With hybrid DFT (HSE06), we obtain for rhombohedral Pd1 Se2 Sn1(11-20) [R-3m] (3.9 Å film) a calculated band gap of 0.00 eV.
Calculations on monoclinic Ag1 I1 In2 Te3(010) [Cm] (11.1 Å film) with hybrid DFT (HSE06) yield a calculated band gap of 1.27 eV.